formula, symmetry, theory, plasma frequency [eV], rms Fermi velocity [×10⁵ m/s], resistivity times mean free path [×10⁻¹⁶ Ω m²], lowest plasma frequency [eV], highest plasma frequency [eV], resistivity times mean free path along best axis [×10⁻¹⁶ Ω m²]
SrNiPdP2, I-4m2, r2SCAN, 4.62, 5.67, 13.2, 4.22, 5.34, 10.5